Simulation summary

We ran r2SCAN meta-GGA on an O atom (bonded to 2 In, 1 Ga and 1 Zn; 2.55 Å from the defect) at interstitial H (charge -1; as H on metal; nearest metals Ga at 1.6 Å, Zn at 2.0 Å, Ga at 2.6 Å, Zn at 3.1 Å and In at 3.2 Å) in amorphous InGaZnO4 with a low mass density of 5.53 g cm⁻³ (remark: not checked against measurements; a learned potential made the glass; usually not the lowest form at this charge; without the cell's charged background, about 0.2 eV higher per unit of positive charge; with the core hole its sign may differ) and found that its initial-state O 1s core-level binding energy shift relative to the O average in the defect-free film is 0.29 eV and its initial-state ΔBE(O 1s) vs. the same atom without the defect is -0.03 eV.